{"formula": "Y2O3 (21-34)", "sg": "R-3", "xc": "r2SCAN", "surface energy per unit area [J m-2]": 1.3, "experiment": "Y2O3 (cubic, Ia-3): mean surface energy 1.66 J/m² (surface enthalpy)"}
{"formula": "Ti3Ru3AsP2", "sg": "P-62m", "xc": "a learned potential, harmonic, on a structure that the potential relaxed and DFT didn't", "minimum optical mode frequency at Γ from a machine-learning force field (MLFF, imaginary modes negative) [cm-1]": 82, "MLIP highest zone-center phonon frequency without the non-analytical correction [cm-1]": 408, "MLIP-predicted frequency of the softest cell-doubling mode (negative for an unstable mode) [cm-1]": 77, "frequency of the most unstable phonon mode with a machine-learned interatomic potential (negative, or 0 if all modes are stable) [cm-1]": 0, "highest phonon frequency from a machine-learned interatomic potential [cm-1]": 428, "MLIP-predicted mean phonon wavenumber [cm-1]": 226}
{"formula": "Be3SiAs2Te2", "sg": "P-4m2", "case": "temperature: 300", "xc": "Boltzmann equation in r2SCAN", "r²SCAN-calculated mean κph at 300 K [W/m·K]": 55.7, "minimum over directions of the lattice thermal conductivity κl at 300 K from r2SCAN Boltzmann transport [W/m·K]": 25.95, "max/min LTC anisotropy at 300 K (DFT-r2SCAN + BTE)": 2.72, "mean ratio of phonon line width to phonon frequency at 300 K (DFT-BTE, r2SCAN) [%]": 0.23, "off-diagonal share of the lattice thermal conductivity at 300 K from r2SCAN Boltzmann transport [%]": 0.55}
{"formula": "Cs2InAlSe4", "sg": "C2/c", "xc": "r2SCAN", "K0 [GPa]": 23}